Calculated properties

BaSrRu2O8 [R-3]
functional: r²SCAN
stiffness matrix element C11: 66.6 GPa
stiffness matrix element C12: 42.4 GPa
stiffness matrix element C13: 37.1 GPa
stiffness matrix element C33: 47.2 GPa
stiffness matrix element C44: 29.3 GPa
stiffness matrix element C14: 10.5 GPa

rhombohedral CaCrF6 [R-3]
functional: r2SCAN+U
stiffness matrix element C15: 9.9 GPa

triclinic ordered Hf0.75Zr0.25O2 [P1]
functional: r²SCAN
stiffness matrix element C44: 91.1 GPa
stiffness matrix element C55: 133 GPa
stiffness matrix element C66: 94.1 GPa
stiffness matrix element C14: 1.3 GPa
stiffness matrix element C15: 2.1 GPa
stiffness matrix element C16: 2.7 GPa

orthorhombic LaIr2B2 [Fddd]
functional: r²SCAN
stiffness matrix element C44: 44.6 GPa
stiffness matrix element C55: 104 GPa
stiffness matrix element C66: 58.3 GPa

tetragonal K2Na4Be2O5 [P42/mnm]
functional: r²SCAN
stiffness matrix element C11: 97.4 GPa
stiffness matrix element C12: 54.3 GPa
stiffness matrix element C13: 34.8 GPa
stiffness matrix element C33: 102 GPa
stiffness matrix element C44: 7.8 GPa
stiffness matrix element C66: 51.8 GPa

triclinic C13H9ClO2 [P-1]
functional: r2SCAN+rVV10
stiffness matrix element C11: 18.0 GPa
stiffness matrix element C12: 5.8 GPa
stiffness matrix element C13: 9.0 GPa
stiffness matrix element C22: 26.5 GPa
stiffness matrix element C23: 10.2 GPa
stiffness matrix element C33: 15.0 GPa

rhombohedral Ni2FeAsO6 [R3]
functional: r2SCAN+U
stiffness matrix element C11: 360 GPa
stiffness matrix element C12: 154 GPa
stiffness matrix element C13: 129 GPa
stiffness matrix element C33: 321 GPa
stiffness matrix element C44: 91.9 GPa
stiffness matrix element C14: 9.3 GPa

triclinic Sr5W2N7 [P-1]
functional: r²SCAN
stiffness matrix element C24: -5.7 GPa
stiffness matrix element C25: 11.4 GPa
stiffness matrix element C26: -11.5 GPa
stiffness matrix element C34: 6.0 GPa
stiffness matrix element C35: 8.1 GPa
stiffness matrix element C36: -1.0 GPa

LaNiCuGa5 [Imm2]
functional: r²SCAN
stiffness matrix element C11: 156 GPa
stiffness matrix element C12: 73.3 GPa
stiffness matrix element C13: 45.9 GPa
stiffness matrix element C22: 181 GPa
stiffness matrix element C23: 65.0 GPa
stiffness matrix element C33: 152 GPa

monoclinic Y2AgSi2 [C2/m]
functional: r²SCAN
stiffness matrix element C11: 143 GPa
stiffness matrix element C12: 71.3 GPa
stiffness matrix element C13: 51.7 GPa
stiffness matrix element C22: 170 GPa
stiffness matrix element C23: 49.7 GPa
stiffness matrix element C33: 183 GPa

monoclinic InB5O8(OH)2 [C2]
functional: r²SCAN
stiffness matrix element C11: 343 GPa
stiffness matrix element C12: 123 GPa
stiffness matrix element C13: 104 GPa
stiffness matrix element C22: 415 GPa
stiffness matrix element C23: 102 GPa
stiffness matrix element C33: 365 GPa

tetragonal sodium bifluoride (NaHF2) [I4/mcm]
functional: r²SCAN
stiffness matrix element C11: 97.3 GPa
stiffness matrix element C12: 47.6 GPa
stiffness matrix element C13: 13.9 GPa
stiffness matrix element C33: 74.0 GPa
stiffness matrix element C44: 14.3 GPa
stiffness matrix element C66: 51.5 GPa

triclinic SrLaTa2O3N3 [P1]
functional: r²SCAN
stiffness matrix element C24: -2.3 GPa
stiffness matrix element C25: -1.4 GPa
stiffness matrix element C26: -17.2 GPa
stiffness matrix element C34: -2.5 GPa
stiffness matrix element C35: -3.1 GPa
stiffness matrix element C36: 13.7 GPa

monoclinic Mg8Ir2Ga [C2/m]
functional: r²SCAN
stiffness matrix element C46: 5.5 GPa

triclinic C6H5IN2O2 [P-1]
functional: r2SCAN+rVV10
stiffness matrix element C44: 5.2 GPa
stiffness matrix element C55: 15.3 GPa
stiffness matrix element C66: 7.9 GPa
stiffness matrix element C14: 0.6 GPa
stiffness matrix element C15: -5.6 GPa
stiffness matrix element C16: -5.6 GPa

Mg2PdO4 [Imma]
functional: r²SCAN
stiffness matrix element C11: 236 GPa
stiffness matrix element C12: 79.5 GPa
stiffness matrix element C13: 119 GPa
stiffness matrix element C22: 300 GPa
stiffness matrix element C23: 127 GPa
stiffness matrix element C33: 200 GPa

Ag2Mn2AlS6 [C2/m]
functional: r²SCAN
stiffness matrix element C11: 123 GPa
stiffness matrix element C12: 42.3 GPa
stiffness matrix element C13: 46.8 GPa
stiffness matrix element C22: 132 GPa
stiffness matrix element C23: 39.4 GPa
stiffness matrix element C33: 97.3 GPa

laffittite (AgHgAsS3)
functional: r²SCAN
stiffness matrix element C11: 69.3 GPa
stiffness matrix element C12: 28.3 GPa
stiffness matrix element C13: 22.9 GPa
stiffness matrix element C22: 70.8 GPa
stiffness matrix element C23: 26.6 GPa
stiffness matrix element C33: 46.1 GPa

monoclinic Hf2CuP [P21/m]
functional: r²SCAN
stiffness matrix element C46: 15.5 GPa

V2Mn3CoSi2 [R3m]
functional: r²SCAN
stiffness matrix element C11: 491 GPa
stiffness matrix element C12: 163 GPa
stiffness matrix element C13: 161 GPa
stiffness matrix element C33: 492 GPa
stiffness matrix element C44: 165 GPa
stiffness matrix element C14: 1.9 GPa

Ta2NiSi2 [C2/m]
functional: r²SCAN
stiffness matrix element C44: 141 GPa
stiffness matrix element C55: 124 GPa
stiffness matrix element C66: 136 GPa
stiffness matrix element C15: 16.8 GPa
stiffness matrix element C25: -5.2 GPa
stiffness matrix element C35: -1.6 GPa

CrZrSe3 [R-3]
functional: r²SCAN
stiffness matrix element C15: 4.1 GPa

monoclinic Cs2Sn3Sb2S10 [P21/c]
functional: r2SCAN+rVV10
stiffness matrix element C44: 10.0 GPa
stiffness matrix element C55: 12.5 GPa
stiffness matrix element C66: 11.7 GPa
stiffness matrix element C15: 4.7 GPa
stiffness matrix element C25: 1.5 GPa
stiffness matrix element C35: 1.0 GPa

Ti6CO2 [P-31m]
functional: r²SCAN
stiffness matrix element C11: 325 GPa
stiffness matrix element C12: 142 GPa
stiffness matrix element C13: 122 GPa
stiffness matrix element C33: 343 GPa
stiffness matrix element C44: 57.6 GPa
stiffness matrix element C15: -3.7 GPa